Computed values

| Compound | Space group | Case | Functional | Remark | Result |
|---|---|---|---|---|---|
| TaSi2 | P6222 | interstitial O, another low site, O next to 2 Si and 2 Ta, 1.40 Å from the nearest ideal Si site | r2SCAN+rVV10 on rescaled r2SCAN geometries | not checked against measurements | ΔE without ZPE vs. the lowest-energy r2SCAN site (O next to 2 Si) 0.15 eV |
| SiC | P6₃mc | Sc on Si's site at the Si core of the basal 90° Shockley partial, 4H polytype, Burgers vector 1/3⟨1-100⟩, line along ⟨11-20⟩, glide plane (0001), core structure: glide set, with the double-period reconstruction, one defect per 12.3 Å of line | HSE06 on r2SCAN geometries | the same calculation in r2SCAN missed its lab check in Si | defect–dislocation binding energy for q = -1, positive for attraction 1.49 eV; defect–dislocation binding energy for q = 0, positive for attraction 2.59 eV |
| w-ZnO with Na at 4.17% of the metal sites and charge-balancing vacancies at 2.08% of the O sites | - | stress-free, one quasi-random Zn46Na2O47 cell, lowest unconstrained path found for polarization reversal in 48 formula units | PBEsol | not checked against measurements | polarization reversal barrier 49.0 meV per formula unit |
| gaseous CI4 | - | name: tetraiodomethane | binary-encounter-Bethe (BEB) theory on G0W0 levels//ωB97X-D3(BJ) | not checked against measurements | Maxwellian electron-impact ionization rate coefficient at Te = 2 eV 1.5e-15 m³/s; Maxwellian electron-impact ionization rate coefficient at Te = 3 eV 1e-14 m³/s; Maxwellian electron-impact ionization rate coefficient at Te = 5 eV 5.4e-14 m³/s; Maxwellian electron-impact ionization rate coefficient at Te = 10 eV 2.2e-13 m³/s |
| neutral Ta atom interacting with a neutral Pb atom in vacuum | - | lowest electronic state found, relative to the separate atoms | scalar-relativistic r2SCAN | not checked against measurements; lacks spin-orbit coupling, which matters here | interatomic potential at 2 Å 3.167 eV; interatomic potential at 2.2 Å -0.251 eV; interatomic potential at 2.4 Å -1.700 eV |
| alpha-GaN | - | substitutional Cd on the Ga site complexed with interstitial F, charge -1, spin 1/2, about C1 symmetry, nucleus: N with 4 Ga at 1.94 to 1.96 Å, 2.78 Å from the atom with the most spin | r2SCAN on HSE06 geometries | - | ¹⁴N nuclear quadrupole coupling constant 0.22 MHz; spin density integrated over the atom's Voronoi cell 0.094 electrons |
| Ge(111), with one H on each top Ge atom | - | etch step (*Ge)3GeCl + HCl(g) → (*Ge)2GeCl2 + *GeH (HCl breaking the Ge-Ge back bond), 1.25 nm² cell | r2SCAN+rVV10 | - | change in outward dipole moment per cell from the initial surface to the transition state -0.36 e Å; Hirshfeld charge at the saddle point on the Cl atom taking part in the reaction -0.28 e; Hirshfeld charge at the saddle point on the H atom taking part in the reaction -0.04 e; Δμz per cell (surface with adsorbed products − initial surface, z pointing out of the surface) -0.12 e Å |
| oxidation of the Si–Ge bond in the SiGe cluster model SiH₂F-GeH₃ by HO₂⁻ in water | - | 3 further explicit waters, etchant at 1 mol/L, an alternative to the lowest path found, multistep oxidation | ωB97M-V/SMD//B3LYP-D4 | this method missed its lab check; rough, as a constrained structure stands in for a saddle; ωB97M-V's barriers for Ge and SiGe are far above those from measured etch rates | Δ‡G at 25 °C (greatest increase from the reactants or any preceding local minimum) 36.7 kJ/mol |
| gaseous Ti(OH) | - | name: hydroxotitanium | G0W0@ωB97X-D3(BJ)//ωB97X-D3(BJ) | not checked against measurements; a ground state's spin is unsure | ionization energy of occupied level 7, counted from the highest, degenerate levels grouped 29.2 eV |
| amorphous In-Ga-Zn-O (In:Ga:Zn = 3:2:1) | - | O atom (bonded to 1 In and 2 Ga; 3.03 Å from the defect) at an O vacancy holding one H (charge -1; as H on metal; the missing O was bonded to 2 In, 1 Ga and 1 Zn; nearest metals Zn at 1.8 Å, Ga at 2.0 Å, In at 2.2 Å, In at 2.6 Å and In at 3.3 Å) | r2SCAN | not checked against measurements; a learned potential made the glass; it may ionize in a larger cell; metals trap two of the electrons, and in HSE06 such forms are almost never as stable as charge +1; includes a lasting rearrangement of the glass; without the cell's charged background, about 0.2 eV higher per unit of positive charge; with the core hole its sign may differ | initial-state oxygen 1s core-electron binding energy minus its mean value in the film without defects 0.08 eV; initial-state chemical shift of the O 1s XPS binding energy from the same atom's defect-free value 0.00 eV |
| AlN | F4̄3m | cleavage on the (111) plane, cut between atomic planes 1.89 Å apart, with Al outermost on one side and N on the other | r2SCAN | not checked against measurements; may depend on the slab's thickness | ideal work of separation to form two surfaces relaxed with (1×1) periodicity 7.56 J/m2; unrelaxed work of separation (both surfaces combined) 8.28 J/m2; rigid W_sep per broken bond 4.27 eV |
| OH⁻-induced splitting of SiH(GeH₃)(SiH₃)-GeH₃ (SiGe model cluster) at its Si–Ge bond under aqueous conditions | - | 3 further explicit waters, etchant at 1 mol/L, associative path | ωB97M-V/SMD//B3LYP-D4 | this method missed its lab check; no saddle was found, so a constrained structure stands in for it | ΔE(TS2, Si–Ge cleavage) relative to separated reactants -41.2 kJ/mol |